* In4AlN4As [R3m, rhombohedral], ε = +2.4% along [0001], all other strain components zero: PBEsol stress along the uniaxial loading direction (positive for tension) 3.436 GPa
* In3Ga2As3Sb2 [I-4m2, tetragonal], uniaxial [100] strain of -1.6%: TM (remark: doubtful: the cell isn't fully relaxed) stress along the uniaxial loading direction (positive for tension) -1.173 GPa
* In3AlP4 [R-3m, rhombohedral], uniaxial [0001] strain of +3%: r²SCAN stress along the uniaxial loading direction (positive for tension) 3.175 GPa
* Ac2HfN2S2 [I4/mmm, tetragonal], uniaxial [001] strain of -1.5%: SevenNet-l3i5+D3(BJ) (machine-learned potential) stress along the uniaxial loading direction (positive for tension) -3.611 GPa
* MnB2 [P6/mmm], +2.4% uniaxial strain along [0001], other dimensions held: PBEsol stress along the uniaxial loading direction (positive for tension) 7.842 GPa
* MgSn2As2 [Cmc21], +1% uniaxial strain along [100]: PBEsol stress along the uniaxial loading direction (positive for tension) 0.543 GPa
* Nb6InGa [Pm-3, cubic], uniaxial [111] strain of +1.2%: PBEsol stress along the uniaxial loading direction (positive for tension) 0.908 GPa
* Mn2C [Pnnm, orthorhombic], uniaxial [010] strain of +1.6%: SCAN (remark: doubtful) stress along the uniaxial loading direction (positive for tension) 3.197 GPa
* D03 Fe3Al, uniaxial [110] strain of +1.5%: r²SCAN (remark: doubtful: the cells may differ in a second way, such as a distortion that only some of them made, so their differences needn't come from the stated change) stress along the uniaxial loading direction (positive for tension) -4.437 GPa
* IrSn4 [Ccce, orthorhombic], uniaxial [001] strain of +1%: PBEsol stress along the uniaxial loading direction (positive for tension) 1.228 GPa
* Lu3ScSb4 [Pm-3m, cubic], ε = +3% along [111], all other strain components zero: r²SCAN stress along the uniaxial loading direction (positive for tension) 2.824 GPa
* MoWO6 [P4mm, tetragonal], uniaxial [110] strain of -1.6%: PBEsol stress along the uniaxial loading direction (positive for tension) -7.517 GPa
* MnRhCoGe [F-43m, cubic], uniaxial [111] strain of -2%: r²SCAN stress along the uniaxial loading direction (positive for tension) -6.295 GPa
* CaRh3Ge2 [P6/mmm], -3% uniaxial strain along [0001]: HSE06 stress along the uniaxial loading direction (positive for tension) -5.841 GPa
* Zr3InN [Pm-3m, cubic], uniaxial [001] strain of -3%: AM05 stress along the uniaxial loading direction (positive for tension) -2.747 GPa
* Ba2LaNbO6 [C2/m, monoclinic], ε = +3% along [010], all other strain components zero: r²SCAN stress along the uniaxial loading direction (positive for tension) 5.556 GPa